{"compound": "a-InGaZnO4 at a low density of 5.24 g/cm³", "system": "O atom (of a hydroxyl; neighbours Zn at 1.91 Å (which has 3 O), Zn at 1.95 Å (4 O); H at 0.968 Å; 0.97 Å from the defect) at interstitial H (charge +1; as a hydroxyl; nearest metals Zn at 2.5 Å, Zn at 2.6 Å, Ga at 3.3 Å, Zn at 3.4 Å and In at 3.4 Å), 1 eV smearing, energy calibration from the experimental ZnO peak position", "method": "r²SCAN with half a core hole", "remark": "such values missed their lab check; a learned potential made the glass; includes a lasting rearrangement of the glass", "O K-edge absorption threshold (taken at a cross-section of 0.25 Mb) [eV]": 533.75, "absorption-weighted mean photon energy ⟨E⟩ at the O K edge from 528 to 548 eV [eV]": 540.12, "energy position of peak 1 of 2 in the O K-edge X-ray absorption near-edge structure [eV]": 537.8, "O K-edge absorption peak energy (2nd of 2 peaks) [eV]": 540.7}